Simulation summary

Task: estimate the DFT (r2SCAN) result for Pd₂Pt₂Au₃ in C2/m, no. 12.
Answer: reflectance (λ = 450 nm) 59 %, reflectance (λ = 550 nm) 65 %, reflectance (λ = 633 nm) 68 % and reflectance (λ = 650 nm) 69 %

Task: estimate the r²SCAN+rVV10 result for CsEr₂Ag₃Te₅ in Cmcm, no. 63.
Answer: EFG Vzz (Cs) 4.18 ×10²¹ V/m², quadrupole asymmetry parameter for cesium 0.20, Cs quadrupolar coupling magnitude 0.347 MHz and Cs NQR frequency ν_NQR (highest line) 0.074 MHz